First-principles data

At the DD-PBE0 on HSE06 geometries level, the Ga_{Al}–Zn_{Al} center in AlN (charge 0, spin 1/2, about Cs symmetry, nucleus: N with 3 Al at 1.90 Å and 1 Zn at 2.21 Å, with the most spin) shows an isotropic ¹⁴N hyperfine coupling a of 17.4 MHz, an axial ¹⁴N hyperfine coupling b (A∥ = a + 2b) of 29.0 MHz, a quadrupole coupling eQVzz/h of ¹⁴N of 5.26 MHz and a net spin on the atom (in its Voronoi cell) of 0.603 electrons.